Simulation summary

We ran r²SCAN+rVV10 on a gain peak (mostly the antisymmetric deformation of CH3 bonded to C) in the infrared difference spectrum (after less before, reacting groups only, field normal to the surface, 20 cm-1 line width) of the step N-H* + Si(nPr)(OMe)3 → N-Si(nPr)(OMe)2* + MeOH on β-Si3N4(0001) with 6.0 NH2 and 6.0 NH per nm² (1.5 nm² cell) (remark: such values missed their lab check in r2SCAN+rVV10; the product may have lower forms) and found that its vibrational frequency in the harmonic approximation is 1482 cm^-1.
We ran rev-vdW-DF2 on the band of the torsion of OH bonded to Hf (one mode per cell) at the reacting site before the step O-Hf(C5H5)(NMe2)(OH)* + H2O → O-Hf(C5H5)(OH)2* + HNMe2 (earlier: HfCp(NMe2)3 binds at O-H and loses NMe2 as HNMe2, then H2O replaces the grafted group's NMe2 with OH, releasing HNMe2) on α-cristobalite SiO2(101) surface with 4.9 single silanol groups per nm² (lateral cell size 1.6 nm²) (remark: such values missed their lab check in r2SCAN+rVV10; less sure, as it couples to atoms that were held) and found that its vibrational frequency in the harmonic approximation is 549 cm^-1.